DFT results

O-doped wurtzite Al0.75Sc0.25N with O on 6.25% of anion sites and charge-compensating vacancies on 2.08% of cation sites, (0001) film at -3% biaxial strain, one quasi-random Al35Sc12N45O3 cell, lowest unconstrained path found for polarization reversal in 48 formula units / PBEsol (remark: not checked against measurements) / switching barrier 76.8 meV per formula unit
polar orthorhombic (Pca21) Hf0.75Zr0.25O2 with Ba on 3.12% of the cation sites and compensating vacancies on 1.56% of the O sites, stress-free, one quasi-random Hf23Zr8BaO63 cell, lowest unconstrained path found for polarization reversal in 32 formula units / r2SCAN (remark: not checked against measurements; may be too low) / switching barrier 55.5 meV per formula unit
polar orthorhombic (Pca21) ZrO2 with Y on 6.25% of the cation sites and Mo on 3.12% of the cation sites, stress-free, one quasi-random Zr29Y2MoO64 cell, uniform polarization reversal with the polar and spacer layers swapping roles / r2SCAN (remark: not checked against measurements) / switching barrier 28.3 meV per formula unit / energy of the reversed state relative to the start, with the dopants left in place 1.9 meV per formula unit / spontaneous polarization (half the charge switched along c) 50.0 μC/cm²
Si,C-codoped wurtzite Al0.67Sc0.33N with 8.33% of the cation sites occupied by Si and 8.33% of the anion sites by C, stress-free, one quasi-random Al28Sc16Si4C4N44 cell, uniform polarization reversal through the layered hexagonal structure / r2SCAN+rVV10 (remark: not checked against measurements) / switching barrier 147.3 meV per formula unit / energy of the reversed state relative to the start, with the dopants left in place 47.1 meV per formula unit / spontaneous polarization (half the charge switched along c) 109.8 μC/cm²
HfO2:(Mg,W) in the polar Pca2₁ phase, on 3.12% and 3.12% of cation sites respectively, stress-free, one quasi-random Hf30MgWO64 cell, uniform polarization reversal with oxygen crossing the cation planes, through Pbcm / HSE06 on r2SCAN+rVV10 geometries (remark: not checked against measurements) / switching barrier 193.2 meV per formula unit
polar o-HfO2 with 6.25% of the cations replaced by Nd and 1.56% of the O sites left vacant as compensation, (001) film at -2% biaxial strain, one quasi-random Hf30Nd2O63 cell, lowest unconstrained path found for polarization reversal in 32 formula units / LDA (remark: not checked against measurements) / switching barrier 30.6 meV per formula unit
Hf0.5Zr0.5O2:(Y,Ta) in the polar Pca2₁ phase, on 6.25% and 6.25% of cation sites respectively, (001) film at -2% biaxial strain, one quasi-random Hf14Zr14Y2Ta2O64 cell, uniform polarization reversal with oxygen crossing the cation planes, through Pbcm / PBEsol (remark: not checked against measurements) / switching barrier 127.7 meV per formula unit / energy of the reversed state relative to the start, with the dopants left in place -0.2 meV per formula unit / spontaneous polarization (half the charge switched along c) 66.2 μC/cm²
HfO2 in the polar orthorhombic Pca2_1 structure with Y replacing 6.25% and Gd replacing 6.25% of the cations, charge-balanced by vacancies on 3.12% of the O sites, stress-free, one quasi-random Hf28Y2Gd2O62 cell, uniform polarization reversal through the tetragonal structure / HSE06 on r2SCAN+rVV10 geometries (remark: not checked against measurements) / switching barrier 39.8 meV per formula unit
polar o-ZrO2 with 6.25% of the cations replaced by Lu and 1.56% of the O sites left vacant as compensation, (001) film at 0% biaxial strain, one quasi-random Zr30Lu2O63 cell, uniform polarization reversal with the polar and spacer layers swapping roles / r2SCAN+rVV10 (remark: not checked against measurements) / switching barrier 35.3 meV per formula unit / energy of the reversed state relative to the start, with the dopants left in place 13.8 meV per formula unit / spontaneous polarization (half the charge switched along c) 48.5 μC/cm²
calcium- and hafnium-codoped wurtzite AlN, with 8.33% and 8.33% of cation sites occupied, respectively, (0001) film at -2% biaxial strain, one quasi-random Al40Ca4Hf4N48 cell, lowest unconstrained path found for polarization reversal in 48 formula units / LDA (remark: not checked against measurements) / switching barrier 80.6 meV per formula unit
polar orthorhombic (Pca21) Hf0.5Zr0.5O2, (101) film at 0% biaxial strain, one quasi-random Hf16Zr16O64 cell, uniform polarization reversal with the polar and spacer layers swapping roles / r2SCAN+rVV10 (remark: not checked against measurements; another path to the same state is lower) / switching barrier 76.2 meV per formula unit
polar o-HfO2 with 12.5% of the cations replaced by Gd and 3.12% of the O sites left vacant as compensation, (001) film at -2% biaxial strain, one quasi-random Hf28Gd4O62 cell, uniform polarization reversal with the polar and spacer layers swapping roles / HSE06 on r2SCAN+rVV10 geometries (remark: not checked against measurements; includes an atom's hop to another site) / switching barrier 53.1 meV per formula unit
indium-doped wurtzite Zn0.67Mg0.33O (8.33% of the cation sites) with 4.17% compensating cation vacancies, stress-free, one quasi-random Zn26Mg16In4O48 cell, lowest unconstrained path found for polarization reversal in 48 formula units / r2SCAN+rVV10 (remark: not checked against measurements; the path passes a structure below both polar states; the saddle is unconfirmed) / switching barrier 1.8 meV per formula unit
ZrO2 (polar orthorhombic, No. 29) doped with La on 6.25% of cation sites and H on 3.12% of anion sites, stress-free, one quasi-random Zr30La2O62H2 cell, uniform polarization reversal with oxygen crossing the cation planes, through Pbcm / r2SCAN+rVV10 (remark: not checked against measurements) / switching barrier 125.4 meV per formula unit / energy of the reversed state relative to the start, with the dopants left in place 0.0 meV per formula unit / spontaneous polarization (half the charge switched along c) 65.1 μC/cm²
polar orthorhombic (Pca21) Hf0.5Zr0.5O2 with Al on 3.12% of the cation sites and P on 3.12% of the cation sites, stress-free, one quasi-random Hf15Zr15AlPO64 cell, lowest unconstrained path found for polarization reversal in 32 formula units / r2SCAN+rVV10 (remark: not checked against measurements; the saddle is unconfirmed) / switching barrier 6.1 meV per formula unit
polar o-Hf0.5Zr0.5O2 with 6.25% of the cations replaced by Ca and 3.12% of the O sites left vacant as compensation, (001) film at -2% biaxial strain, one quasi-random Hf15Zr15Ca2O62 cell, uniform polarization reversal with oxygen crossing the cation planes, through Pbcm / HSE06 on r2SCAN+rVV10 geometries (remark: not checked against measurements) / switching barrier 146.4 meV per formula unit
calcium- and titanium-codoped wurtzite AlN, with 16.7% and 16.7% of cation sites occupied, respectively, (0001) film at -1% biaxial strain, one quasi-random Al32Ca8Ti8N48 cell, lowest unconstrained path found for polarization reversal in 48 formula units / r2SCAN+rVV10 (remark: not checked against measurements) / switching barrier 58.3 meV per formula unit
wurtzite AlN with Zn on 8.33% of the cation sites and Hf on 8.33% of the cation sites, (0001) film at -2% biaxial strain, one quasi-random Al40Zn4Hf4N48 cell, lowest unconstrained path found for polarization reversal in 48 formula units / r2SCAN+rVV10 (remark: not checked against measurements) / switching barrier 94.9 meV per formula unit
wurtzite AlN alloyed with Y at 33.3% of the cation sites, (0001) film at -3% biaxial strain, one quasi-random Al32Y16N48 cell, uniform polarization reversal through the layered hexagonal structure / r2SCAN (remark: not checked against measurements) / switching barrier 463.1 meV per formula unit / energy of the reversed state relative to the start, with the dopants left in place 4.6 meV per formula unit
polar o-Hf0.75Zr0.25O2 with 6.25% of the cations replaced by Ga and 1.56% of the O sites left vacant as compensation, stress-free, one quasi-random Hf23Zr7Ga2O63 cell, lowest unconstrained path found for polarization reversal in 32 formula units / r2SCAN (remark: not checked against measurements; the saddle is unconfirmed) / switching barrier 30.3 meV per formula unit
ZrO2, polar orthorhombic Pca21 structure, O sublattice 3.12% vacant with no charge compensation, (111) film at -2% biaxial strain, Zr32O62 cell, uniform polarization reversal with the polar and spacer layers swapping roles / PBEsol (remark: not checked against measurements) / switching barrier 36.5 meV per formula unit / energy of the reversed state relative to the start, with the dopants left in place 12.4 meV per formula unit / spontaneous polarization (half the charge switched along c) 60.4 μC/cm²
magnesium- and titanium-codoped wurtzite AlN, with 8.33% and 8.33% of cation sites occupied, respectively, (0001) film at -2% biaxial strain, one quasi-random Al40Mg4Ti4N48 cell, uniform polarization reversal through the layered hexagonal structure / HSE06 on r2SCAN+rVV10 geometries (remark: not checked against measurements) / switching barrier 472.5 meV per formula unit
AlN:As (wurtzite, 4.17% of anion sites substituted), stress-free, Al48N46As2 cell, lowest unconstrained path found for polarization reversal in 48 formula units / r2SCAN+rVV10 (remark: not checked against measurements) / switching barrier 94.7 meV per formula unit
polar o-HfO2 with 6.25% of the cations replaced by Sc and 1.56% of the O sites left vacant as compensation, (111) film at +1% biaxial strain, one quasi-random Hf30Sc2O63 cell, uniform polarization reversal through the tetragonal structure / LDA (remark: not checked against measurements; the tetragonal structure is distorted) / switching barrier 57.9 meV per formula unit / energy of the reversed state relative to the start, with the dopants left in place 6.3 meV per formula unit / spontaneous polarization (half the charge switched along c) 50.9 μC/cm²